First-principles data

compound, space group, system, theory, remark, result
gaseous Fe(CO)3(PF3)⁻, -, "doublet, anion of: tricarbonyl(trifluorophosphine)iron", ωB97X-D3(BJ), -, Fe-C distance (center to ligand) 1.781 Å; Fe-P distance 2.042 Å; C-Fe-C angle 118 degrees; C-Fe-P angle 98 degrees
tetragonal SrTiO3, "I4/mcm, no. 140", "Tc_Ti defect, charge 0, spin 3/2, about C1 symmetry, nucleus: Ti with 6 O at 1.88 to 2.05 Å, 3.9 Å from the atom with the most spin, mean of 3 alike", DD-PBE0 on HSE06 geometries, some of the distortion may be the host's own, net spin on the atom (in its Voronoi cell) 0.023 electrons